Calculated properties

DFT-PBE predicts that InAu3O2 [Pmma] has a lowest Γ-point phonon frequency excluding acoustic modes (imaginary reported as negative) of 14.80 cm^-1.